{"compound": "In5GaSn4", "space_group": "P4/mmm, #123", "method": "r²SCAN", "shortest Ga–Sn bond length [Å]": 2.96, "nearest-neighbour In–In distance [Å]": 3.01, "shortest In–Sn bond length [Å]": 3.22}
{"compound": "FePt3Zn2", "space_group": "P4/mmm, #123", "method": "r²SCAN", "shortest Fe–Pt bond length [Å]": 2.64, "shortest Pt–Zn bond length [Å]": 2.65}
{"compound": "MnRh5Zn4", "space_group": "P4/mmm", "method": "r²SCAN", "shortest Rh–Zn bond length [Å]": 2.58, "shortest Mn–Rh bond length [Å]": 2.60}
{"compound": "Tb3Ir3Ga8", "space_group": "Immm, #71", "method": "r²SCAN", "nearest-neighbour Ga–Ga distance [Å]": 2.54, "shortest Ir–Ga bond length [Å]": 2.54, "shortest Tb–Ir bond length [Å]": 2.96, "shortest Tb–Ga bond length [Å]": 3.02}
{"compound": "LaYFe2Ge4", "space_group": "Pm, #6", "method": "r²SCAN", "shortest Fe–Ge bond length [Å]": 2.31, "shortest Y–Ge bond length [Å]": 3.05, "shortest La–Ge bond length [Å]": 3.13}
{"compound": "Na2PbP2O7", "space_group": "P-1, #2", "method": "r²SCAN", "shortest P–O bond length [Å]": 1.51, "shortest Pb–O bond length [Å]": 2.31, "shortest Na–O bond length [Å]": 2.34}
{"compound": "Ca2NiPd3As4", "space_group": "P-4m2", "method": "r²SCAN", "shortest Pd–As bond length [Å]": 2.45, "shortest Ni–As bond length [Å]": 2.49, "shortest Ca–As bond length [Å]": 3.24}
{"compound": "Ba2Ag4Ga3Sn", "space_group": "P-4m2, #115", "method": "r²SCAN", "shortest Ag–Ga bond length [Å]": 2.66, "shortest Ag–Sn bond length [Å]": 2.82, "shortest Ba–Ag bond length [Å]": 3.56}
{"compound": "CaIr2Zn5", "space_group": "Immm, #71", "method": "r²SCAN", "shortest Ir–Zn bond length [Å]": 2.42, "shortest Ca–Ir bond length [Å]": 3.11}
{"compound": "Cs3MnI5", "space_group": "I4/mcm", "method": "r²SCAN+U+rVV10", "shortest Mn–I bond length [Å]": 2.70, "shortest Cs–I bond length [Å]": 3.76}
{"compound": "Sc2SnP", "space_group": "R-3m, #166", "method": "r²SCAN", "shortest Sc–P bond length [Å]": 2.59, "shortest Sc–Sn bond length [Å]": 3.07}
{"compound": "ZnNi5Se8", "space_group": "F-43m, #216", "method": "r²SCAN", "shortest Ni–Se bond length [Å]": 2.35, "shortest Zn–Se bond length [Å]": 2.40}